When HfZr₂Ru₃ (P4/mmm, No. 123) is calculated with DFT (PBEsol), the basal-plane resistivity scaling figure of merit (ρ0λ) is 16.73 10⁻¹⁶ Ω m², the ρλ along the c-axis is 19.10 10⁻¹⁶ Ω m², the Poisson's ratio from the Hill-averaged bulk and shear moduli is 0.306, the polycrystalline longitudinal sound velocity is 5.436 km s⁻¹, the transverse elastic wave velocity in the polycrystal is 2.876 km s⁻¹ and the θD from elastic constants is 374.0 K.